DFT results

crystal	system	method	remark	result
the aqueous cleavage of the Si-Cl bond of SiH2(SiH3)-Cl (a cluster model of silicon after a halogen's etch) by water (helped by HF)	3 further explicit waters, etchant at 1 mol/L, associative path	r2SCAN-D4/SMD//B3LYP-D4	this method missed its lab check	ΔG(separated reactants → reactant complex) at 25 °C 28.3 kJ mol⁻¹; free energy of the adduct intermediate relative to the isolated reactants at 25 °C 22.2 kJ mol⁻¹; Gibbs free energy of TS2 (Si–Cl bond cleavage with H transfer) relative to the separated reactants at 25 °C 24.9 kJ mol⁻¹; ΔG(separated reactants → product complex) at 25 °C 0.8 kJ mol⁻¹
HF₂⁻-induced Ge–Ge cleavage of Ge(GeH₃)₂F-GeH₃ in water (cluster model for Ge)	3 further explicit waters, etchant at 1 mol/L, associative path	ωB97M-V/C-PCM//B3LYP-D4	this method missed its lab check	ΔG(separated reactants → reactant complex) at 25 °C 23.2 kJ mol⁻¹; relative free energy ΔG of the adduct IM1 at 25 °C (separated reactants taken as zero) 23.0 kJ mol⁻¹; ΔG of the second intermediate vs. separated reactants (bond broken, new group bound to the center, 25 °C) 120.4 kJ mol⁻¹; ΔG(separated reactants → product complex) at 25 °C 13.2 kJ mol⁻¹
acid hydrolysis of the Si–N bond in the silicon nitride cluster model Si(OH)₂F-NHSiH₃ by H₃O⁺ in aqueous solution	3 further explicit waters, etchant at 1 mol/L, associative path	PBE0-D3(BJ)/SMD//B3LYP-D4	this method missed its lab check	ΔG(separated reactants → reactant complex) at 25 °C 29.1 kJ mol⁻¹; Gibbs free energy change at 25 °C from the separated reactants to transition state 1 (Si-O bond-forming step) 51.1 kJ mol⁻¹; relative free energy ΔG of the adduct IM1 at 25 °C (separated reactants taken as zero) 24.0 kJ mol⁻¹; ΔG‡(TS2, H transfer) measured from the separated reactants at 25 °C 19.5 kJ mol⁻¹; ΔG of the second intermediate vs. separated reactants (adduct, 25 °C) 13.7 kJ mol⁻¹; Gibbs free energy of TS3 (Si-N bond cleavage) relative to the separated reactants at 25 °C 33.2 kJ mol⁻¹
reaction of water with Si(OH)₃–C(SiH₃)₃ (model compound for SiC or SiCO) that cleaves the Si–C linkage in aqueous solution	3 further explicit waters, in pure water, direct path with no adduct	r2SCAN-D4/SMD//B3LYP-D4	this method missed its lab check	ΔG(separated reactants → reactant complex) at 25 °C 3.4 kJ mol⁻¹; Gibbs energy of the transition state relative to the separated reactants (Si-O forms, Si-C breaks and 4 H transfers, 25 °C) 108.8 kJ/mol; ΔG(separated reactants → product complex) at 25 °C -64.2 kJ mol⁻¹
wet chemical oxidation of the Ga-P bond in GaP (cluster model GaCl₂(H₂O)-PH₂) by aqueous H₂O₂	3 further explicit waters, etchant at 1 mol/L, multistep oxidation	ωB97M-V/C-PCM//B3LYP-D4	this method missed its lab check; includes the metal's uptake of water; the metal may hold too few waters	ΔG(separated reactants → reactant complex) at 25 °C 5.6 kJ mol⁻¹; Gibbs energy of the first intermediate relative to the separated reactants (with the bond whole and no new group other than water on the metal after the oxidant has split, 25 °C) -329.5 kJ/mol; Gibbs energy of the second intermediate relative to the separated reactants (with the bond whole and no new group other than water on the metal after the oxidant has split, 25 °C) -317.2 kJ/mol; Gibbs free energy of TS3 (Ga-O bond formation) relative to the separated reactants at 25 °C -313.1 kJ mol⁻¹; Gibbs energy of the third intermediate relative to the separated reactants (with the bond whole and a new group other than water on the metal after the oxidant has split, 25 °C) -317.9 kJ/mol; ΔG(isolated reactants → Ga–P cleavage TS4) at 25 °C -314.7 kJ mol⁻¹
the aqueous cleavage of the Sn-O bond of Sn(CH3)(OH)2-OSn(OH)2CH3 (a cluster model of a tin-oxo resist) by acid hydrolysis with H3O⁺	3 further explicit waters, etchant at 1 mol/L, hydrolysis	ωB97M-V/SMD//B3LYP-D4	this method missed its lab check; includes the metal's uptake of water; the metal may hold too few waters; forms with a further bridge, which can be much lower, were left out	ΔG(separated reactants → reactant complex) at 25 °C -24.0 kJ mol⁻¹; ΔG(separated reactants → product complex) at 25 °C -12.7 kJ mol⁻¹
rupture of the silicon–carbon bond of the low-k organosilicate model compound Si(OH)F₂-CH₃ by the F⁻ anion in an aqueous medium	3 further explicit waters, etchant at 1 mol/L, associative path	PBE0-D3(BJ)/SMD//B3LYP-D4	this method missed its lab check	ΔG(separated reactants → reactant complex) at 25 °C 18.3 kJ mol⁻¹; Gibbs free energy change at 25 °C from the separated reactants to transition state 1 (Si-F bond-forming step) 30.8 kJ mol⁻¹; free energy of the adduct intermediate relative to the isolated reactants at 25 °C 19.7 kJ mol⁻¹; Gibbs energy of the second transition state relative to the separated reactants (Si-O forms, Si-C breaks and H transfer, 25 °C) 153.3 kJ/mol; ΔG(separated reactants → product complex) at 25 °C -77.4 kJ mol⁻¹
aqueous cleavage of the Si-P bond of SiH2(OH)-PH2 (a cluster model of phosphorus-doped silicon) by OH⁻	3 further explicit waters, etchant at 1 mol/L, associative path	ωB97M-V/SMD//B3LYP-D4	this method missed its lab check	ΔG(separated reactants → reactant complex) at 25 °C -12.4 kJ mol⁻¹; Gibbs free energy change at 25 °C from the separated reactants to transition state 1 (Si-O bond-forming step) 44.2 kJ mol⁻¹; relative free energy ΔG of the adduct IM1 at 25 °C (separated reactants taken as zero) 1.4 kJ mol⁻¹; G(TS2) − G(separated reactants) for the Si–P bond-breaking step at 25 °C 3.8 kJ mol⁻¹; ΔG of the second intermediate vs. separated reactants (bond broken, new group bound to the center, 25 °C) -26.6 kJ mol⁻¹; TS3 free energy referenced to the free reactants (H transfer, 25 °C) -17.1 kJ mol⁻¹
aqueous cleavage of the Si-H bond of Si(OSiH3)3-H (a cluster model of silicon's native oxide) by water (helped by NH3)	3 further explicit waters, etchant at 1 mol/L, associative path	r2SCAN-D4/SMD//B3LYP-D4	this method missed its lab check	ΔG(separated reactants → reactant complex) at 25 °C 34.7 kJ mol⁻¹; ΔG_TS1 referenced to the separate reactants (Si–O bond making and H transfer, T = 25 °C) 49.0 kJ mol⁻¹; free energy of the adduct intermediate relative to the isolated reactants at 25 °C 30.1 kJ mol⁻¹; free energy of the Si–H cleavage/H-transfer transition state TS2 at 25 °C relative to the reactants at infinite separation 59.1 kJ mol⁻¹; ΔG(separated reactants → product complex) at 25 °C -72.8 kJ mol⁻¹
NH₃-mediated Al–O bond hydrolysis in Al(OH)₂(H₂O)–OAl(OH)₂(H₂O) (Al₂O₃ cluster model) in water	3 further explicit waters, etchant at 1 mol/L, hydrolysis	ωB97M-V/SMD//B3LYP-D4	this method missed its lab check; includes the metal's uptake of water; the metal may hold too few waters; forms with a further bridge, which can be much lower, were left out	ΔG(separated reactants → reactant complex) at 25 °C -36.5 kJ mol⁻¹; activation free energy ΔG‡ for breaking the Al-O bond at 25 °C (referenced to infinitely separated reactants) 1.8 kJ mol⁻¹; ΔG(separated reactants → product complex) at 25 °C -17.8 kJ mol⁻¹
reaction of H₃O⁺(aq) with the SiO₂ model cluster Si(OH)₂F-OSiH₃ that hydrolyzes the Si–O bond	4 further explicit waters, etchant at 1 mol/L, associative path	r2SCAN-D4/SMD//B3LYP-D4	this method missed its lab check; probably too high, as the hydronium must stay beside the bond	ΔG(separated reactants → reactant complex) at 25 °C 14.4 kJ mol⁻¹; Gibbs free energy change at 25 °C from the separated reactants to transition state 1 (Si-O bond-forming step) 51.7 kJ mol⁻¹; relative free energy ΔG of the adduct IM1 at 25 °C (separated reactants taken as zero) 40.9 kJ mol⁻¹; ΔG of the second intermediate vs. separated reactants (adduct, 25 °C) 56.5 kJ mol⁻¹; TS3 free energy referenced to the free reactants (H transfer, 25 °C) 61.7 kJ mol⁻¹; G_rel of the 3rd intermediate (adduct, T = 25 °C, zero at isolated reactants) 61.0 kJ mol⁻¹
Si-O scission by HF with HCl (aqueous, SiO₂ modeled as the cluster Si(OSiH₃)(OH)₂-OSiH₃)	3 further explicit waters, etchant at 1 mol/L, its parts already together, associative path	r2SCAN-D4/SMD//B3LYP-D4	this method missed its lab check	ΔG(separated reactants → reactant complex) at 25 °C 11.9 kJ mol⁻¹; free energy of TS1 with respect to the isolated reactants at 25 °C (Si–F formation with 3 H transfers) 57.3 kJ mol⁻¹; relative free energy ΔG of the adduct IM1 at 25 °C (separated reactants taken as zero) 24.0 kJ mol⁻¹; ΔG of the second intermediate vs. separated reactants (adduct, 25 °C) 39.9 kJ mol⁻¹; G_rel of the 3rd intermediate (adduct, T = 25 °C, zero at isolated reactants) 36.0 kJ mol⁻¹; ΔG(isolated reactants → Si–O cleavage TS4) at 25 °C 37.8 kJ mol⁻¹
aqueous cleavage of the Ga-O bond of Ga(OH)2(H2O)-OSn(OH)3 (a cluster model of an oxide of In, Ga, Zn or Sn, such as IGZO or ITO) by acid hydrolysis with H3O⁺	3 further explicit waters, etchant at 1 mol/L, hydrolysis	ωB97M-V/SMD//B3LYP-D4	this method missed its lab check; includes the metal's uptake of water; the metal may hold too few waters; forms with a further bridge, which can be much lower, were left out	ΔG(separated reactants → reactant complex) at 25 °C -68.3 kJ mol⁻¹; activation free energy ΔG‡ for breaking the Ga-O bond at 25 °C (referenced to infinitely separated reactants) -14.5 kJ mol⁻¹; ΔG(separated reactants → product complex) at 25 °C -37.1 kJ mol⁻¹
aqueous cleavage of the Si-Si bond of SiH2(OH)-SiH2PH2 (a cluster model of phosphorus-doped silicon) by water	3 further explicit waters, in pure water, direct path with no adduct	ωB97M-V/C-PCM//B3LYP-D4	this method missed its lab check	ΔG(separated reactants → reactant complex) at 25 °C 15.2 kJ mol⁻¹; G_TS1 − ΣG(isolated reactants) at 25 °C (forming Si–O and breaking Si–Si with H transfer) 112.0 kJ mol⁻¹; G_rel of the intermediate after bond scission and attachment of a new group to the center (25 °C, reference: separated reactants) 85.1 kJ mol⁻¹; ΔG‡(TS2, H transfer) measured from the separated reactants at 25 °C 87.3 kJ mol⁻¹; ΔG(separated reactants → product complex) at 25 °C -86.1 kJ mol⁻¹
acid hydrolysis of the Si–N bond in SiH₂(NH₂)-NHSiH₃ (a cluster model of H-rich nitride or polysilazane) by H₃O⁺ in aqueous solution	3 further explicit waters, etchant at 1 mol/L, associative path	ωB97M-V/SMD//B3LYP-D4	this method missed its lab check	ΔG(separated reactants → reactant complex) at 25 °C -7.5 kJ mol⁻¹; relative free energy ΔG of the adduct IM1 at 25 °C (separated reactants taken as zero) -18.9 kJ mol⁻¹; ΔG of the second intermediate vs. separated reactants (adduct, 25 °C) -6.0 kJ mol⁻¹; TS3 free energy referenced to the free reactants (H transfer, 25 °C) 2.2 kJ mol⁻¹; G_rel of the 3rd intermediate (adduct, T = 25 °C, zero at isolated reactants) -47.5 kJ mol⁻¹; ΔG(separated reactants → product complex) at 25 °C -59.3 kJ mol⁻¹
aqueous cleavage of the Si-O bond of Si(OH)2-O in the ring Si(OH)2O(Si(OH)2O)3 (a cluster model of SiO2) by F⁻	3 further explicit waters, etchant at 1 mol/L, associative path	LC-ωPBE-D3(BJ)/SMD//B3LYP-D4	this method missed its lab check	ΔG(separated reactants → reactant complex) at 25 °C -10.4 kJ mol⁻¹; Gibbs free energy change at 25 °C from the separated reactants to transition state 1 (Si-F bond-forming step) 26.2 kJ mol⁻¹; free energy of the adduct intermediate relative to the isolated reactants at 25 °C 5.2 kJ mol⁻¹; G(TS2) − G(separated reactants) for the Si–O bond-breaking step at 25 °C 45.9 kJ mol⁻¹; ΔG(separated reactants → product complex) at 25 °C 11.9 kJ mol⁻¹